Ge5SiC4 in Cm
functional: GAM
mean density of states in a window of roughly ±0.2 eV centred on E_F: 0.216 states/eV per atom

Mg2HgO3 in P2/m, on the lattice of Mg2CdO3
functional: DFT (r2SCAN)
E_onset (α = 10 μm⁻¹): 2.730 eV
reflectance (589 nm): 17.23 %
589 nm refractive index: 2.407
Im(ñ) at 589 nm: 0.158
193 nm refractive index: 1.771
Im(ñ) at 193 nm: 0.974